Computed values

r²SCAN (VASP, on a learned potential's structure, cutoff ev: 450, mesh ang: 32, semicore: True) run on a Σ3(112) grain boundary in W with H in hole 3 and P for its tight atom finished: E_seg per defect = -0.46 eV, GB energy = -0.34 J/m2